Simulation summary

VFe$_{9}$Co$_{2}$Si$_{4}$ (space group Cmmm) / PBEsol / ρ$_{ph}$(300 K) along the most conductive axis 24.59 micro-ohm cm / average phonon-limited current spin polarization -48 % / unsigned mean current spin polarisation with phonon scattering alone 48 % / highest spin polarisation of the phonon-limited conductivity along any direction 60 %
Ce$_{2}$Dy$_{6}$Lu$_{4}$Pt$_{3}$Al$_{2}$Sn$_{7}$O$_{42}$ (space group P$\bar{3}$m1) / r2SCAN / density 8.45 g/cm³ / energy relative to the most stable decomposition products 52 meV atom⁻¹
Sc5Ta2B12 (space group P2/m) / r2SCAN / net spin moment 0.0 μ_B/atom
AlSi2As (space group R3m) / r2SCAN / high-frequency dielectric constant ε$_{∞}$ (r2SCAN) 10.42
Y$_{2}$Cu$_{3}$Zn$_{12}$Si$_{2}$ (space group R$\bar{3}$m) / r2SCAN / density 7.09 g/cm³ / cohesive energy 2.73 eV per atom / density of states at the Fermi energy 0.174 per eV per atom
Ba$_{3}$C$_{6}$NF$_{2}$ (space group R3m) / r2SCAN / reflectance contrast between polarisations at 555 nm 10 points
CuZnO2 (space group P42/mmc), temperature: 300 / Boltzmann equation in the hybrid HSE06 / HSE06-BTE average phonon linewidth normalized by frequency at 300 K 1.02 % / coherence fraction κ$_{C}$/κ$_{L}$ at 300 K (HSE06, BTE) 0.72 %
Li$_{4}$Au$_{2}$InSn (space group R3m) / r2SCAN / ΔH$_{f}$ -0.5 eV per atom
NiPtO4 (space group I41md) / r2SCAN+U / atomic volume 10 Å³/atom
Ni$_{2}$Ge$_{3}$O$_{8}$ (space group R$\bar{3}$m), temperature: 300, mass of: Ni, mass: 24.3 / Boltzmann equation in r2SCAN+U, with Ni's mass set to 24.3 (remark: without scattering by spins) / average lattice thermal conductivity at 300 K (BTE, r2SCAN+U) with the atomic mass of one element changed 16.10 W/mK / largest principal value of the r2SCAN+U BTE lattice thermal conductivity tensor at 300 K after mass substitution on one element 20.07 W/mK / minimum over directions of the lattice thermal conductivity κ$_{l}$ at 300 K from r2SCAN+U Boltzmann transport with mass substitution on one element 8.15 W/mK / ratio of κ$_{ph}$ in the most conductive direction to that in the least conductive at 300 K with one element assigned a different mass (BTE, r2SCAN with Hubbard U) 2.46 / mean lattice thermal conductivity κ$_{l}$ at 300 K with all elements monoisotopic and one assigned a different mass (Boltzmann transport, r2SCAN with a Hubbard U) 16.55 W/mK / r²SCAN+U phonon BTE thermal conductivity in the a direction at 300 K with a modified mass for one atomic species 20.07 W/mK
LiBe$_{2}$BO$_{4}$ (space group I$\bar{4}$2m) / r2SCAN / G 138 GPa / Young's modulus of elasticity 339 GPa
Ti2Nb2C3Cl2 (space group P-3m1) / vdW-DF3-opt2 / density 5.36 g/cm³ / energy relative to the most stable decomposition products 3 meV atom⁻¹ / density of states at the Fermi energy 0.40 per eV per atom
PaGe (space group Fm$\bar{3}$m) / PBEsol / bulk modulus 116 GPa
PtTe (space group P-3m1), spin-orbit: if heavy / the Boltzmann equation for a metal (on r2SCAN's electron-phonon coupling, with PBEsol's spin-orbit correction) / r2SCAN electron-phonon resistivity at 300 K, SOC-corrected where applicable 29.00 micro-ohm cm / ρ$_{ph}$(300 K) along the most conductive axis 20.24 micro-ohm cm / ratio of the resistivity along the least conductive direction to that along the most conductive 10.63 / electron mean free path λ at 300 K (r2SCAN, with any SOC correction) 5.8 nm / Drude momentum relaxation time of electrons at 300 K in r2SCAN, with any spin-orbit coupling correction included 10.0 fs / ρ(300 K) for 8 nm × 8 nm wire (r2SCAN, SOC-corrected where applicable) 29.2 micro-ohm cm
Cs$_{2}$TiMo$_{3}$O$_{12}$ (space group P1) / r2SCAN / G 5 GPa / Young's modulus of elasticity 14 GPa
BaAl$_{12}$O$_{19}$ (space group P6$_{3}$mc) / HSE06 / computed min. direct gap 6.72 eV / computed SOC-corrected band gap 6.72 eV